## CuS2Sc (space group No. 156), neutral V_S (3-fold site), vs. pure elements, 36 atoms/cell
MACE-MPA-0 (machine-learned potential) results
defect formation enthalpy ΔH_f: 2.83 eV

## SSeZn2 (space group No. 115), (001) biaxial strain, ε_∥ = -1%
PBE results
cell length a: 3.915 Å
lattice parameter c: 5.636 Å

## NbO10Ta3 (space group No. 38), neutral Nb_i, periodic cell with 28 atoms
PBEsol results
total spin magnetic moment of the cell: 1 Bohr magnetons
largest atomic spin magnetic moment: 0.519 Bohr magnetons

## Janus PtSSe, 2D slab, 2 ML
rev-vdW-DF2 results
remark: doubtful
ionization potential (IP): 4.70 eV

## (001) NaCl-type BrNa surface, 9.1-Å-thick slab
PBE results
theoretical band gap E_g: 4.21 eV
observed: bulk BrNa (NaCl structure, Fm-3m): band gap 7.5 eV

## Ga4AlP5 (space group I-4m2)
LDA results
orientationally averaged effective hole mass (harmonic average): 0.215 mₑ

## (11-20) AlGaInP3 surface (space group No. 156), 5.9-Å-thick slab
PBEsol results
ionization potential (IP): 5.47 eV

## HfZrTiN3 (space group I4mm)
PBE results
D(E) averaged from about 0.4 eV below to about 0.4 eV above E_F: 0.375 states/eV per atom